Computed values

trigonal AlSrGeH in No. 156, temperature: 300, bands: hse06, carriers: holes, doping: 19; AMSET without the carriers' screening of phonons (r2SCAN's bands fitted to HSE06's, with spin-orbit coupling); Seebeck coefficient calculated with AMSET at 300 K and a hole concentration of 10¹⁹ cm⁻³ 245 uV/K; (S²σ)_max for hole doping (AMSET, T = 300 K) 8.2 μW/(cm K²); ZT_max (p-type, T = 300 K, κph assumed) 0.19